| Formula | Functional | Remark | Result |
|---|---|---|---|
| amorphous SiC0.545N0.727 (2.489 g/cc) | r²SCAN+rVV10 | a learned potential made the glass; this method failed its lab check; its conductivities tend to be low | thermal conductivity at 100 K from Allen-Feldman theory 0.457 W/(m K); thermal conductivity at 150 K from Allen-Feldman theory 0.718 W/(m K); thermal conductivity at 200 K from Allen-Feldman theory 0.908 W/(m K); thermal conductivity at 250 K from Allen-Feldman theory 1.04 W/(m K); thermal conductivity at 400 K from Allen-Feldman theory 1.26 W/(m K); thermal conductivity at 500 K from Allen-Feldman theory 1.32 W/(m K) |
| amorphous Bi2O3 | r²SCAN+rVV10 | a learned potential made the glass; this method failed its lab check; its conductivities tend to be low | thermal conductivity at 600 K from Allen-Feldman theory 0.513 W/(m K) |
| amorphous Y21.8Si15.2O63 | r²SCAN+rVV10 | a learned potential made the glass; this method failed its lab check; its conductivities tend to be low | thermal conductivity at 100 K from Allen-Feldman theory 0.426 W/(m K); thermal conductivity at 150 K from Allen-Feldman theory 0.568 W/(m K); thermal conductivity at 200 K from Allen-Feldman theory 0.660 W/(m K); thermal conductivity at 250 K from Allen-Feldman theory 0.724 W/(m K); thermal conductivity at 400 K from Allen-Feldman theory 0.827 W/(m K); thermal conductivity at 500 K from Allen-Feldman theory 0.862 W/(m K) |
| amorphous AsTeSe (atomic ratio As:Te:Se = 16:58:26) | r²SCAN+rVV10 | a learned potential made the glass; this method failed its lab check; its conductivities tend to be low | thermal conductivity at 100 K from Allen-Feldman theory 0.129 W/(m K); thermal conductivity at 150 K from Allen-Feldman theory 0.134 W/(m K); thermal conductivity at 200 K from Allen-Feldman theory 0.135 W/(m K); thermal conductivity at 250 K from Allen-Feldman theory 0.136 W/(m K); thermal conductivity at 400 K from Allen-Feldman theory 0.137 W/(m K); thermal conductivity at 500 K from Allen-Feldman theory 0.137 W/(m K) |